Computed values

## SnPtS2Se2 [P3m1]
LDA results
volume: 20.4 Å³/atom

## In2GaP3 [Cm]
MACE-MPA-0 (machine-learned potential) results
bulk modulus: 68 GPa

## ordered Ge<sub>0.5</sub>Si<sub>2.5</sub>N<sub>4</sub> [Pm], uniaxial ε_[100] = +1.6%, ε<sub>⊥</sub> = 0
PBE results
mean distance to the nearest neighbour: 1.758 Å
shortest distance from Si to its first shell of neighbours: 1.730 Å
longest distance from Si to its first shell of neighbours: 1.779 Å

## rock-salt MgSe
PBE results
hole mass (harmonic mean over directions): 0.352 m_e

## Al<sub>7</sub>Nb<sub>3</sub>Ru<sub>2</sub> [Fmmm], biaxial ε<sub>∥</sub> = -0.5%, (100) plane
r2SCAN results
volume: 15.3 Å³/atom

## NbO<sub>5</sub>Ta [Pm]
GW (G0W0@PBE) results
theoretical smallest direct gap: 3.672 eV

## SnSiO4 [R-3m]
rigid-ion Morse (force field) results
elastic constant C44: 17.24 GPa
Poisson's ratio (Hill average): 0.393
longitudinal speed of sound in a polycrystal: 7.021 km/s
transverse speed of sound in a polycrystal: 2.951 km/s
elastic Debye temperature: 351.8 K

## CrTeMoO9 [Amm2]
MACE-MPA-0 (machine-learned potential) results
lowest optical phonon at the zone centre (negative if imaginary): -432.0 cm⁻¹

## Ir<sub>2</sub>O<sub>6</sub>PbSr [Pmn2<sub>1</sub>]
PBE results
energy of formation: -1.17 eV/atom

## Co<sub>2</sub>MgO<sub>4</sub> [Pmmn]
r2SCAN results
energy of formation: -1.77 eV/atom

## Bi<sub>2</sub>La<sub>2</sub>PdPt [R3m]
SevenNet-0 (machine-learned potential) results
remark: without LO-TO splitting
top optical phonon: 111 cm-1

## Ag3Ni3Sn2 [P4mm]
PBEsol results
theoretical band gap: 0.00 eV